Calculations on CaMn2O4 (I4_1/a) with r2SCAN+U yield a conduction-band effective mass parallel to the ab plane of 6.1 m0 and a me* along c of 3.4 m0.
With r2SCAN+U, we obtain for Ca5Pb9MnSi9O33 (P-6) a conduction-band effective mass parallel to the ab plane of 18 m0 and a me* along c of 17 m0.
With r²SCAN, we obtain for ZnHfTeO6 (P-31c) a conduction-band effective mass parallel to the ab plane of 0.38 m0 and a me* along c of 0.52 m0.
Calculations on ZnTa2O6 (P321) with r²SCAN yield a conduction-band effective mass parallel to the ab plane of 6.1 m0 and a me* along c of 0.87 m0.
Calculations on C7H8MnN4O3 (P-1) with r2SCAN+rVV10 yield an effective mass of electrons at an angle of 8° to [011] of 1.6 m0, an effective mass of electrons at an angle of 17° to [1−10] of 3.6 m0 and an effective mass of electrons at an angle of 7° to [11−1] of 9.0 m0.
With r2SCAN+rVV10, we obtain for AgTaCl6 (R-3) a conduction-band effective mass parallel to the ab plane of 1.6 m0 and a me* along c of 3.5 m0.
With r2SCAN+rVV10, we obtain for RbYHgS3 (Cmcm) a me* along c of 0.30 m0, an electron effective mass along a of 0.33 m0 and an effective electron mass in the b direction of 0.56 m0.
With r²SCAN, we obtain for Rb2SrCr2O8 (R-3m) a conduction-band effective mass parallel to the ab plane of 4.5 m0 and a me* along c of 5.0 m0.
With r2SCAN+rVV10, we obtain for La2BiCuSe5 (Cmc21) an electron effective mass along a of 0.43 m0, an effective electron mass in the b direction of 0.48 m0 and a me* along c of 0.55 m0.
Calculations on double perovskite Eu2HoTaO6 with r²SCAN yield an effective electron mass in the b direction of 0.87 m0, an effective mass of electrons at an angle of 10° to [10−1] of 1.2 m0 and an effective mass of electrons at an angle of 26° to [101] of 1.4 m0.
With r2SCAN+rVV10, we obtain for Sr2Ca2SbAsO (I4mm) a conduction-band effective mass parallel to the ab plane of 0.19 m0 and a me* along c of 1.0 m0.
With r2SCAN+U, we obtain for MnGa2WO8 (Cmmm) a me* along c of 0.53 m0, an electron effective mass along a of 0.60 m0 and an effective electron mass in the b direction of 2.3 m0.